formula; case; theory; remark; result
a-InGaZnO₄ (cooling rate 270 K/ps); "O atom (bonded to 1 In, 1 Ga and 2 Zn; 3.98 Å from the defect) at interstitial H (charge -1; as H on metal; nearest metals Zn at 1.6 Å, In at 2.1 Å, Ga at 2.3 Å, Ga at 2.9 Å and Ga at 3.0 Å)"; LAK on r2SCAN geometries; "such values missed their lab check; a learned potential made the glass; usually not the lowest form at this charge"; ¹⁷O quadrupole coupling constant (C_Q) 1.74 MHz
amorphous ternary oxide containing gallium and zinc in a mole ratio of 5 to 1; "O atom (bonded to 2 Ga and 1 Zn; 2.11 Å from the defect) at an O vacancy (charge +2; the missing O was bonded to 3 Ga and 1 Zn; nearest metals Ga at 1.9 Å, Zn at 2.4 Å, Ga at 2.4 Å, Ga at 2.5 Å and Ga at 3.2 Å)"; r²SCAN; "such values missed their lab check; a learned potential made the glass"; "¹⁷O quadrupole coupling constant (C_Q) 5.99 MHz; ηQ 0.65"
amorphous In-Ga-Zn oxide (In:Ga:Zn = 2:1:1); O atom (bonded to 2 In, 1 Ga and 1 Zn at 2.04 to 2.11 Å), defect-free, quenched sample 3; HSE06 on r2SCAN geometries; "such values missed their lab check; a learned potential made the glass"; ¹⁷O quadrupole coupling constant (C_Q) 3.31 MHz
amorphous In-Ga-Zn oxide (In:Ga:Zn = 10:1:1); O atom (bonded to 3 In at 2.07 to 2.16 Å), defect-free, quenched sample 2; HSE06 on r2SCAN geometries; "such values missed their lab check; a learned potential made the glass"; ¹⁷O quadrupole coupling constant (C_Q) 5.60 MHz
amorphous 2:1:3 indium-gallium-zinc oxide; "O atom (bonded to 1 In, 1 Ga and 2 Zn; 3.47 Å from the defect) at interstitial H (charge +1; as a hydroxyl; nearest metals In at 2.3 Å, Zn at 2.5 Å, In at 2.6 Å, Zn at 3.0 Å and In at 3.1 Å)"; LAK on r2SCAN geometries; "such values missed their lab check; a learned potential made the glass"; ¹⁷O quadrupole coupling constant (C_Q) -1.00 MHz
amorphous In-Ga-Zn oxide (In:Ga:Zn = 1:1:2); "O atom (bonded to 2 In and 1 Ga; 3.21 Å from the defect) at an O vacancy holding one H (charge -1; as H on metal; the missing O was bonded to 2 In and 2 Zn; nearest metals In at 1.7 Å, Zn at 1.9 Å, Zn at 2.0 Å, Zn at 2.6 Å and Zn at 3.3 Å)"; HSE06 on r2SCAN geometries; "such values missed their lab check; a learned potential made the glass; it may ionize in a larger cell; metals trap two of the electrons, and in HSE06 such forms are almost never as stable as charge +1; includes a lasting rearrangement of the glass"; ¹⁷O quadrupole coupling constant (C_Q) 3.37 MHz
amorphous 5:1:3 indium-gallium-zinc oxide; "O atom (bonded to 3 In and 1 Zn; 3.70 Å from the defect) at interstitial H (charge +1; as a hydroxyl; nearest metals In at 2.3 Å, In at 2.5 Å, In at 2.6 Å, Ga at 2.6 Å and In at 3.2 Å)"; HSE06 on r2SCAN geometries; "such values missed their lab check; a learned potential made the glass"; ¹⁷O quadrupole coupling constant (C_Q) 1.72 MHz
amorphous ternary oxide containing indium and zinc in a mole ratio of 1 to 1; O atom (bonded to 4 In at 2.15 to 2.27 Å), quenched structure 2, no defects; r2SCAN with semicore states; "such values missed their lab check; a learned potential made the glass"; ¹⁷O quadrupole coupling constant (C_Q) 2.95 MHz
amorphous In-Ga-Zn oxide (In:Ga:Zn = 2:1:2); "O atom (bonded to 2 In and 2 Zn; 2.83 Å from the defect) at an O vacancy holding two H (charge 0; as two H on metals; the missing O was bonded to 1 In, 1 Ga and 2 Zn; nearest metals Zn at 2.0 Å, Zn at 2.0 Å, Ga at 2.5 Å, In at 2.8 Å and Zn at 3.1 Å)"; HSE06 on r2SCAN geometries; "such values missed their lab check; a learned potential made the glass; includes a lasting rearrangement of the glass"; ¹⁷O quadrupole coupling constant (C_Q) -2.63 MHz
amorphous 4:1:1 indium-gallium-zinc oxide; "O atom (bonded to 3 In; 3.02 Å from the defect) at interstitial H (charge -1; as a hydroxyl; nearest metals In at 2.4 Å, Zn at 2.5 Å, In at 2.5 Å, In at 2.8 Å and In at 2.9 Å)"; HSE06 on r2SCAN geometries; "such values missed their lab check; a learned potential made the glass; metals trap two of the electrons, and in HSE06 such forms are almost never as stable as charge +1; includes a lasting rearrangement of the glass"; ¹⁷O quadrupole coupling constant (C_Q) 3.49 MHz
amorphous ternary oxide containing indium and zinc in a mole ratio of 1 to 3; "O atom (bonded to 4 Zn; 3.30 Å from the defect) at an O vacancy (charge 0; the missing O was bonded to 2 In and 1 Zn; nearest metals Zn at 1.6 Å, In at 1.9 Å, In at 2.3 Å, Zn at 2.7 Å and Zn at 3.1 Å)"; LAK on r2SCAN geometries; "such values missed their lab check; a learned potential made the glass; it may ionize in a larger cell"; ¹⁷O quadrupole coupling constant (C_Q) -2.64 MHz
amorphous In-Ga-Zn oxide (In:Ga:Zn = 1:1:4); "O atom (bonded to 1 In, 1 Ga and 1 Zn; to 1 In, 1 Ga and 2 Zn without the defect; 3.53 Å from the defect) at interstitial H (charge +1; as a hydroxyl; nearest metals Ga at 2.5 Å, Zn at 2.5 Å, Zn at 2.5 Å, Zn at 2.6 Å and Zn at 2.9 Å)"; HSE06 on r2SCAN geometries; "such values missed their lab check; a learned potential made the glass; the sign means little, as η is near 1"; ¹⁷O quadrupole coupling constant (C_Q) 3.12 MHz
amorphous In-Ga-Zn oxide (In:Ga:Zn = 1:3:2); "O atom (neighbours Zn at 1.90 Å (which has 3 O), Zn at 1.98 Å (4 O), Zn at 1.98 Å (4 O), Zn at 2.07 Å (4 O); 2.48 Å from the defect) at an O vacancy holding one H (charge +1; as H on metal; the missing O was bonded to 1 In, 1 Ga and 2 Zn; nearest metals Ga at 1.7 Å, Zn at 2.1 Å, Zn at 2.3 Å, In at 2.8 Å and Ga at 3.5 Å)"; r²SCAN; "such values missed their lab check; a learned potential made the glass"; "¹⁷O quadrupole coupling constant (C_Q) 3.09 MHz; ηQ 0.36"
amorphous ternary oxide containing gallium and zinc in a mole ratio of 1 to 2; "O atom (bonded to 1 Ga and 2 Zn; 2.89 Å from the defect) at an O vacancy (charge +2; the missing O was bonded to 1 Ga and 2 Zn; nearest metals Zn at 2.5 Å, Zn at 2.5 Å, Ga at 2.9 Å, Ga at 3.1 Å and Ga at 3.4 Å)"; LAK on r2SCAN geometries; "such values missed their lab check; a learned potential made the glass; includes a lasting rearrangement of the glass; the sign means little, as η is near 1"; ¹⁷O quadrupole coupling constant (C_Q) -2.93 MHz
amorphous 5:1:6 indium-gallium-zinc oxide; O atom (bonded to 1 In and 3 Zn at 1.96 to 2.22 Å), quenched structure 3, no defects; LAK on r2SCAN geometries; "such values missed their lab check; a learned potential made the glass"; ¹⁷O quadrupole coupling constant (C_Q) -1.24 MHz
amorphous 2:2:1 indium-gallium-zinc oxide; O atom (bonded to 3 Ga at 1.81 to 1.90 Å), quenched structure 2, no defects; r2SCAN with semicore states; "such values missed their lab check; a learned potential made the glass"; ¹⁷O quadrupole coupling constant (C_Q) 5.88 MHz
amorphous 4:2:3 indium-gallium-zinc oxide; "O atom (bonded to 4 In; 3.60 Å from the defect) at an O vacancy (charge 0; the missing O was bonded to 4 In; nearest metals In at 2.2 Å, In at 2.2 Å, In at 2.4 Å, In at 2.4 Å and In at 3.1 Å)"; LAK on r2SCAN geometries; "such values missed their lab check; a learned potential made the glass"; ¹⁷O quadrupole coupling constant (C_Q) 3.05 MHz
amorphous ternary oxide containing indium and zinc in a mole ratio of 1 to 2; "O atom (bonded to 3 In and 2 Zn; 3.44 Å from the defect) at interstitial H (charge +1; as a hydroxyl; nearest metals Zn at 2.3 Å, Zn at 2.4 Å, In at 2.4 Å, Zn at 2.4 Å and In at 2.8 Å)"; r²SCAN; "such values missed their lab check; a learned potential made the glass"; "¹⁷O quadrupole coupling constant (C_Q) 2.18 MHz; ηQ 0.64"
amorphous ternary oxide containing indium and gallium in a mole ratio of 1 to 2; "O atom (of a hydroxyl; neighbours Ga at 1.89 Å (which has 5 O), In at 2.22 Å (6 O); H at 0.995 Å; 0.99 Å from the defect) at interstitial H (charge +1; as a hydroxyl; nearest metals Ga at 2.4 Å, Ga at 2.5 Å, In at 2.6 Å, In at 2.9 Å and In at 3.1 Å)"; LAK on r2SCAN geometries; "such values missed their lab check; a learned potential made the glass; the sign means little, as η is near 1"; "¹⁷O quadrupole coupling constant (C_Q) -4.64 MHz; ηQ 1"
a-Ga₂O₃; "O atom (bonded to 3 Ga; 2.78 Å from the defect) at an O vacancy holding one H (charge +1; as H on metal; the missing O was bonded to 3 Ga; nearest metals Ga at 1.8 Å, Ga at 2.0 Å, Ga at 2.3 Å, Ga at 3.1 Å and Ga at 3.2 Å)"; r²SCAN; "such values missed their lab check; a learned potential made the glass"; "¹⁷O quadrupole coupling constant (C_Q) 5.34 MHz; ηQ 0.50"
amorphous 1:4:1 indium-gallium-zinc oxide; "O atom (neighbours Ga at 1.82 Å (which has 4 O), Ga at 1.88 Å (4 O), Zn at 1.99 Å (4 O); H at 2.27 Å; 2.27 Å from the defect) at interstitial H (charge -1; as H on metal; nearest metals Ga at 1.6 Å, Ga at 1.7 Å, Ga at 2.9 Å, Ga at 3.1 Å and Ga at 3.2 Å)"; r²SCAN; "such values missed their lab check; a learned potential made the glass; usually not the lowest form at this charge; the sign means little, as η is near 1"; "¹⁷O quadrupole coupling constant (C_Q) -5.20 MHz; ηQ 0.99"
amorphous In-Ga oxide (In:Ga = 3:1); "O atom (bonded to 4 In; 3.40 Å from the defect) at an O vacancy holding one H (charge -1; as H on metal; the missing O was bonded to 3 In and 1 Ga; nearest metals Ga at 1.6 Å, In at 2.3 Å, In at 2.6 Å, In at 3.0 Å and In at 3.6 Å)"; HSE06 on r2SCAN geometries; "such values missed their lab check; a learned potential made the glass; it may ionize in a larger cell; metals trap two of the electrons, and in HSE06 such forms are almost never as stable as charge +1"; ¹⁷O quadrupole coupling constant (C_Q) -3.08 MHz
amorphous ternary oxide containing gallium and zinc in a mole ratio of 1 to 1; "O atom (bonded to 1 Ga and 2 Zn; to 1 Ga and 3 Zn without the defect; 2.76 Å from the defect) at interstitial H (charge -1; as a hydroxyl; nearest metals Ga at 2.5 Å, Ga at 2.5 Å, Zn at 2.5 Å, Zn at 2.6 Å and Zn at 2.8 Å)"; HSE06 on r2SCAN geometries; "such values missed their lab check; a learned potential made the glass; metals trap two of the electrons, and in HSE06 such forms are almost never as stable as charge +1"; ¹⁷O quadrupole coupling constant (C_Q) 5.12 MHz
amorphous 2:3:1 indium-gallium-zinc oxide; O atom (bonded to 1 In, 1 Ga and 1 Zn at 1.84 to 2.22 Å), quenched structure 1, no defects; r2SCAN with semicore states; "such values missed their lab check; a learned potential made the glass"; ¹⁷O quadrupole coupling constant (C_Q) 5.04 MHz
a-In₂O₃; "O atom (bonded to 3 In; 3.63 Å from the defect) at an O vacancy holding one H (charge +1; as H on metal; the missing O was bonded to 3 In; nearest metals In at 1.9 Å, In at 2.3 Å, In at 2.4 Å, In at 3.4 Å and In at 4.0 Å)"; r²SCAN; "such values missed their lab check; a learned potential made the glass"; "¹⁷O quadrupole coupling constant (C_Q) 3.90 MHz; ηQ 0.60"